Simulation summary

K2PdMg2Cl8 [C2/m, no. 12]
functional: PET-OMat-S (machine-learned potential)
atomic volume: 26.9 Å³ per atom